tetragonal Na2TlAsSe4 in I-42m
functional: r2SCAN-L
conduction-band effective mass: 2.63 m_0

tetragonal AuAlSe2 in P42/m
functional: vdW-DF2
conduction-band effective mass: 2.05 m_0

KIrS2 in R3m
functional: GGA-PBEsol
conduction-band effective mass: 0.42 m_0

monoclinic Sb2Sc2Se3STe2 in Cm
functional: HSE06+D3(BJ)
conduction-band effective mass: 0.51 m_0

tetragonal Na5F4Br in I4/m
functional: GGA-PBEsol
conduction-band effective mass: 0.47 m_0

rhombohedral SrMgSe2 in R3m
functional: GGA-PBEsol
remark: doubtful
conduction-band effective mass: 0.18 m_0

monoclinic Pb2CdSeSTe in Cm
functional: r²SCAN
conduction-band effective mass: 0.23 m_0

tetragonal YScCu2O2S2 in P4mm
functional: GGA-PBEsol
conduction-band effective mass: 0.37 m_0

orthorhombic ordered Sn0.1Si0.9 in Imm2
functional: MS-B86bl
remark: doubtful
conduction-band effective mass: 0.28 m_0

monoclinic MgZnZrTiN4 in P2/m
functional: TASK
remark: doubtful
conduction-band effective mass: 0.54 m_0

trigonal Mg2Cd4Se5Te in P3m1
functional: MGGAC
conduction-band effective mass: 0.20 m_0

orthorhombic SnGeSi2O8 in Immm
functional: r²SCAN
conduction-band effective mass: 0.33 m_0

rhombohedral Pb3SnO6 in R-3
functional: GGA-PBEsol
conduction-band effective mass: 1.81 m_0

orthorhombic NaLiPd3O4 in Imm2
functional: HISS
remark: doubtful
conduction-band effective mass: 1.06 m_0

NaBaScWO6 in F-43m
functional: HSE
remark: doubtful
conduction-band effective mass: 0.61 m_0

monoclinic Sb2Te3 (antimony telluride) in P21/m
functional: r²SCAN
remark: doubtful: the gap is so narrow that the bands may be inverted
conduction-band effective mass: 0.11 m_0

trigonal NaScTe2 in P-3m1
functional: TASK
conduction-band effective mass: 0.86 m_0

monoclinic MgZn3Se2Te2 in Pm
functional: BEEF-vdW
conduction-band effective mass: 0.11 m_0

rhombohedral Ir4SbAs3Se4 in R3
functional: SCAN
conduction-band effective mass: 0.40 m_0

NaTlSe2 in R-3m
functional: r²SCAN
conduction-band effective mass: 0.33 m_0

cubic Li2ZnSi in F-43m
functional: SCAN
conduction-band effective mass: 0.40 m_0

orthorhombic MgCdPtO4 in Imma
functional: r²SCAN
conduction-band effective mass: 0.46 m_0

tetragonal ordered Ga0.2Al0.8N in I4/m
functional: HLE17
conduction-band effective mass: 0.47 m_0

monoclinic RbTl2TaO4 in Cm
functional: GGA-PBEsol
conduction-band effective mass: 0.76 m_0